| compound | symmetry | case | method | remark | result | experiment |
|---|---|---|---|---|---|---|
| HfGeO<sub>4</sub> | P4/nbm, No. 125 | - | r2SCAN meta-GGA | - | heat of formation -2.78 eV per atom | - |
| SrGeF | R-3m, No. 166 | - | DFT (PBEsol) | without LO-TO splitting | highest Γ-point phonon frequency 273 cm⁻¹ | - |
| CaRuBN | P4/nmm, No. 129 | (100)-oriented surface, 5.4 Å thin film | PET-OMAD-S (machine-learned potential) | - | surface energy 1.76 J/m2 | - |
| Hf<sub>3</sub>P | Cmcm, No. 63 | - | r2SCAN+SOC | doubtful: it includes the strain energy of another functional's geometry | heat of formation -0.85 eV per atom | - |
| La<sub>2</sub>WN<sub>4</sub> | Fddd, No. 70 | (010)-oriented surface, 8.0 Å thin film | r2SCAN meta-GGA | - | ionization energy 4.38 eV | - |
| ordered SrIn<sub>1.5</sub>Ga<sub>0.5</sub>S<sub>4</sub> | P222, No. 16 | - | PET-MAD-S 1.6 (machine-learned potential) | - | heat of formation -1.28 eV per atom | - |
| ZrMnGe2 | P4/nmm | (100) surface, 11.2 Å film | HISS | doubtful | spin polarisation of the electronic states near the Fermi level -13.98 % | - |
| RuCoCu<sub>2</sub>Al<sub>6</sub> | P3m1, No. 156 | - | HSE06 hybrid DFT | - | density of states N(E) averaged over approximately E<sub>F</sub> ± 0.2 eV 0.272 states/eV per atom | - |
| SrCa3Sn4O12 | Pm | In substituting for Sn (site 2 of 2), 1 in 8 | TPSS | doubtful: it includes the strain energy of another functional's geometry | substitution energy E<sub>sub</sub> 2.82 eV | - |
| B<sub>4</sub>PAsSb<sub>2</sub> | R3m, No. 160 | (11-20)-oriented surface, 7.0 Å thin film | r2SCAN meta-GGA | - | ionization energy 5.25 eV | - |
| Cu3N | Pm-3m | Sn substituting for Cu, 1 in 24 | r2SCAN+SOC | doubtful | substitution energy E<sub>sub</sub> 1.11 eV | - |
| Pd4AuSn | C2/m | (110) surface, 14.2 Å film | optPBE-vdW | - | vacuum work function 4.96 eV | - |
| Sr<sub>4</sub>RuGaO<sub>8</sub> | Cmmm, No. 65 | neutral O-site vacancy (next to 1 Ga), 28 atoms/cell | HSE12s | not the ground state | calculated energy gap between occupied and unoccupied states 2.098 eV; total spin moment per cell 4 μB; largest atomic spin magnetic moment 1.348 μB | - |
| ordered Ta<sub>0.25</sub>Nb<sub>0.75</sub>O<sub>2</sub> | Immm, No. 71 | - | r2SCAN meta-GGA | - | cell volume per atom 11.8 Å^3/atom | - |
| YMn3Al2Ga2O12 | C2/m, #12 | - | HSE06 hybrid DFT | not the ground state | G<sub>Hill</sub> 128.2 GPa; Young's modulus (Voigt–Reuss–Hill average) 323.7 GPa; largest atomic spin magnetic moment 3.520 μB; excess enthalpy over a mechanical mixture of Im-3 YMn<sub>3</sub>Al<sub>4</sub>O<sub>12</sub> and Im-3 YMn<sub>3</sub>Ga<sub>4</sub>O<sub>12</sub> 4.081 meV atom⁻¹; Voigt-Reuss-Hill Poisson ratio ν<sub>VRH</sub> 0.263; longitudinal sound velocity v<sub>l</sub> (polycrystalline) 8.460 km/s | - |
| pyrite-type GeN<sub>2</sub> | - | As dopant on a N site, sublattice concentration 1/16 | r2SCANh | - | calculated maximum gap around the Fermi energy 2.338 eV; calculated energy gap between occupied and unoccupied states 2.338 eV | - |
| NbRh | Pmma, No. 51 | (110)-oriented surface, 3.7 Å thin film | r2SCAN+rVV10 | doubtful: it includes the strain energy of another functional's geometry | surface energy 2.69 J/m2 | - |
| B<sub>2</sub>NP | P-4m2, No. 115 | neutral P antisite on the N site, 64-atom supercell, referenced to the pure elements | DFT (PBEsol) | - | defect formation energy 1.44 eV | - |
| RbAgS<sub>3</sub> | C2/c, No. 15 | - | DFT (PBEsol) | - | hole eff. mass (directional harmonic avg.) 1.297 mₑ; G<sub>Hill</sub> 6.51 GPa; Young's modulus (Voigt–Reuss–Hill average) 17.28 GPa; Voigt-Reuss-Hill Poisson ratio ν<sub>VRH</sub> 0.328; longitudinal sound velocity v<sub>l</sub> (polycrystalline) 2.605 km/s | - |
| AlB2-type HfB<sub>2</sub> | - | Te dopant on a B site, sublattice concentration 1/16 | HSE06 hybrid DFT | - | substitution energy E<sub>sub</sub> 10.31 eV | - |
| Ca<sub>2</sub>N<sub>2</sub>S | C2/c, No. 15 | (010)-oriented surface, 3.9 Å thin film | r2SCAN meta-GGA | - | surface energy 0.78 J/m2 | - |
| double perovskite Ca<sub>2</sub>NiWO<sub>6</sub> | - | (010)-oriented surface, 8.3 Å thin film | HSEsol | - | net magnetic moment μ 0.20 Bohr magnetons per atom | - |
| BaAg<sub>2</sub>SiSe<sub>2</sub>Te<sub>2</sub> | Fmm2, No. 42 | (110)-oriented surface, 3.6 Å thin film | r2SCAN meta-GGA | - | calculated electronic band gap 2.06 eV | - |
| Mg<sub>3</sub>Y<sub>3</sub>Ir<sub>2</sub>Au | P-62m, No. 189 | - | PET-MAD-S 1.6 (machine-learned potential) | - | cell volume per atom 21.0 Å^3/atom | - |
| ordered CrW<sub>0.5</sub>Mo<sub>0.5</sub>N<sub>2</sub> | P-6m2, No. 187 | (11-20)-oriented surface, 5.6 Å thin film | HSE06 hybrid DFT | doubtful: the cells may be in different spin or electronic states, so their differences needn't come from the stated change | vacuum work function 4.40 eV | - |
| B2 NpAs | - | - | r2SCAN meta-GGA | - | density of states N(E) averaged over approximately E<sub>F</sub> ± 0.4 eV 0.919 states/eV per atom; spin polarisation of the electronic states near the Fermi level 91.68 %; largest atomic spin magnetic moment 3.758 μB | NpAs (Fm-3m): ordered moment 2.5 μB (for Np, 4.2 K) |
| Mg<sub>2</sub>Pb<sub>4</sub>Se<sub>5</sub>I | P3m1, No. 156 | distant dopant pair | r2SCAN meta-GGA | doubtful: the cells may differ in a second way, such as a distortion that only some of them made, so their differences needn't come from the stated change | pair binding energy (negative = bound) -0.224 eV | - |
| In<sub>2</sub>SnO<sub>5</sub> | Cmcm, No. 63 | - | r2SCAN meta-GGA | - | lattice parameter along the a axis 4.019 Å; unit cell dimension b 10.73 Å; c-axis length 10.50 Å | - |
| ordered YCd<sub>0.5</sub>Mg<sub>0.25</sub>Zn<sub>0.25</sub>AsO | I-42m, No. 121 | - | r2SCAN+D3(BJ)-ATM | - | static dielectric constant κ 26.8 | - |
| TcF<sub>2</sub>Cl<sub>2</sub> | Cmmm, No. 65 | neutral Cl antisite on the Tc site, 30-atom supercell, referenced to the pure elements | optB88-vdW | doubtful: it includes the strain energy of another functional's geometry | defect formation energy 4.89 eV | - |
| ScZr<sub>7</sub> | Immm, No. 71 | neutral interstitial O atom, 24 atoms/cell | r2SCAN meta-GGA | - | density of states N(E) averaged over approximately E<sub>F</sub> ± 0.4 eV 0.853 states/eV per atom | - |
| NbIr<sub>7</sub> | Fm-3m, No. 225 | neutral Ir-site vacancy (next to 12 Ir), 32 atoms/cell | DFT (PBEsol) | - | density of states N(E) averaged over approximately E<sub>F</sub> ± 0.4 eV 0.758 states/eV per atom | - |